First-principles data

1. SrSnNbTiO6 (F-43m): PBE+U density of states within about 0.2 eV of the Fermi level 0.288 states/eV per atom
2. Ni8In2Se (P4/mmm): r2SCAN meta-GGA density of states within about 0.4 eV of the Fermi level 0.614 states/eV per atom
3. SmAsO4 (I41/a), -1.2% uniaxial strain along [100]: GGA-PBEsol lattice constant c 11.34 Å, density 6.568 g/cm³, mean distance to the nearest neighbour 1.832 Å, shortest distance from O to its first shell of neighbours 1.718 Å, longest distance from O to its first shell of neighbours 1.722 Å, mean transverse strain 0.491 %
4. WCoCu (P3112): EAM (force field) (remark: without LO-TO splitting) highest zone-center phonon frequency 273 cm-1
5. WMoS3Se (R3m): LAK theoretical band gap 0.74 eV
6. TaNb2N3 (P21/m), -2% uniaxial strain along [001]: r2SCAN meta-GGA longest distance from N to its first shell of neighbours 2.310 Å, mean transverse strain 1.026 %
7. SnCSi (P3m1): PET-OMAD-S (machine-learned potential) (remark: without LO-TO splitting) highest zone-center phonon frequency 823 cm-1
8. Ti3AlC2 (P63/mmc): GGA-PBEsol volume 12.4 Å³/atom